First-principles data

ordered Rb0.5K0.5Sn2 [Cm, monoclinic] (compare: mixture) was studied in PBEsol against the same mixture, where its energy in PBEsol above the mixture of its competing phases equals 14 meV per atom.
K3Na3(NO2)Br5 [P1, triclinic] (compare: mixture) was studied in PBEsol against the same mixture, where its energy in PBEsol above the mixture of its competing phases equals 32 meV per atom.